DFT results

Within r²SCAN, the neutral Cu interstitial (Cu<sub>i</sub>) in LaInPo<sub>2</sub> (Amm2) (24-atom cell, μ<sub>i</sub> = μ<sub>i</sub>(pure element)) is found to have a formation energy of 1.2 eV.

The neutral C interstitial (C<sub>i</sub>) in Sc<sub>3</sub>Pd<sub>12</sub>Sb (P4/mmm) (32-atom cell, μ<sub>i</sub> = μ<sub>i</sub>(pure element)) was studied in PBEsol, where its formation energy equals 1.5 eV.

A neutral Lu vacancy in Ra2LuMoO6 (Fm-3m) (40-atom cell, from the pure elements) was studied in r2SCAN+SOC, where its formation energy equals 5.1 eV.

Within SOGGA, a neutral C vacancy (V<sub>C</sub>) in Sc<sub>4</sub>CSe<sub>3</sub> (Cmmm) (32-atom cell, μ<sub>i</sub> = μ<sub>i</sub>(pure element)) (remark: doubtful: it includes the strain energy of another functional's geometry) is found to have a formation energy of 1.4 eV.

Within AM05, a neutral Cd-on-Sn antisite in Cd2SnO4 (C2/m) (28-atom cell, from the pure elements) (remark: doubtful: it includes the strain energy of another functional's geometry) is found to have a formation energy of 4.9 eV.

A neutral H vacancy (V<sub>H</sub>) in LiF<sub>2</sub>H (P6<sub>3</sub>/mmc) (32-atom cell, μ<sub>i</sub> = μ<sub>i</sub>(pure element)) was studied in HSE06, where its formation energy equals 4.2 eV.

Within HSE06, a neutral N vacancy (V<sub>N</sub>) (site 4 of 5) in In<sub>2</sub>B<sub>3</sub>N<sub>5</sub> (Cm) (30-atom cell, μ<sub>i</sub> = μ<sub>i</sub>(pure element)) (remark: doubtful: it includes the strain energy of another functional's geometry) is found to have a formation energy of 0.9 eV.

A neutral Hf antisite on the Pd site (Hf<sub>Pd</sub>) in HfPdSi (Pnma) (24-atom cell, μ<sub>i</sub> = μ<sub>i</sub>(pure element)) was studied in SCAN+rVV10 (remark: doubtful: it includes the strain energy of another functional's geometry), where its formation energy equals 1.9 eV.

Within HSE06, a neutral Ir vacancy (V<sub>Ir</sub>) in IrPTe (P2<sub>1</sub>3) (24-atom cell, μ<sub>i</sub> = μ<sub>i</sub>(pure element)) (remark: doubtful: it includes the strain energy of another functional's geometry) is found to have a formation energy of 5.4 eV.

Within HSE06, a neutral Pt vacancy (V<sub>Pt</sub>) (site 1 of 5) in Pt<sub>5</sub>Ag<sub>7</sub> (Pm) (supercell size: 36 atoms, chemical potential limit: Ag-rich) (remark: doubtful: it includes the strain energy of another functional's geometry) is found to have a formation energy of 1.5 eV.

The neutral B interstitial (B<sub>i</sub>) in Ag<sub>7</sub>Cu<sub>2</sub> (C2/m) (supercell size: 36 atoms, chemical potential limit: Cu-rich) was studied in r2SCAN+D3(BJ)-ATM, where its formation energy equals 1.6 eV.

Within HSE06, a neutral Pd vacancy (V<sub>Pd</sub>) (site 3 of 5) in WPd<sub>12</sub>In<sub>3</sub> (P4/mmm) (32-atom cell, μ<sub>i</sub> = μ<sub>i</sub>(pure element)) (remark: doubtful: it includes the strain energy of another functional's geometry) is found to have a formation energy of 1.5 eV.

A neutral In vacancy (V<sub>In</sub>) (site 1 of 4) in In<sub>4</sub>TeS<sub>3</sub> (Pm) (32-atom cell, μ<sub>i</sub> = μ<sub>i</sub>(pure element)) was studied in HSE06 (remark: doubtful: it includes the strain energy of another functional's geometry), where its formation energy equals 3.5 eV.

A neutral Ir vacancy (V<sub>Ir</sub>) in HfIrRhSn (I-4m2) (32-atom cell, μ<sub>i</sub> = μ<sub>i</sub>(pure element)) was studied in SevenNet-l3i5 (machine-learned potential) (remark: doubtful: it relaxed to a cell whose proportions differ from the given one's by over 8%), where its formation energy equals 1.1 eV.

A neutral S self-interstitial (S<sub>i</sub>) in Ta<sub>3</sub>WS<sub>7</sub>Se (Cm) (36-atom cell, μ<sub>i</sub> = μ<sub>i</sub>(pure element)) was studied in HSE06 (remark: doubtful: it includes the strain energy of another functional's geometry), where its formation energy equals 2.0 eV.

Within WC, a neutral Sn interstitial in Y5SnTe4 (I4/m) (30-atom cell, from the pure elements) (remark: doubtful: it includes the strain energy of another functional's geometry) is found to have a formation energy of 2.9 eV.